Within PBE0-D3(BJ)/SMD//B3LYP-D4, the aqueous cleavage of the Si-C bond of SiH-CH2 at a corner of the cage Si4(CH2)6, whose other corners bear H (a cluster model of SiC) by acid hydrolysis with H3O⁺ (extra explicit H2O: 3, etchant: 1 mol/L, mechanism: dissociative) (remark: this method missed its lab check; no saddle was found, so a constrained structure stands in for it; in ωB97M-V/SMD it lies below a neighboring minimum, so is no barrier from that side; probably too high, as the hydronium must stay beside the bond) is found to have a Gibbs free energy of TS3 (Si–O bond formation with H transfer) relative to the separated reactants at 25 °C of 173.6 kJ mol⁻¹.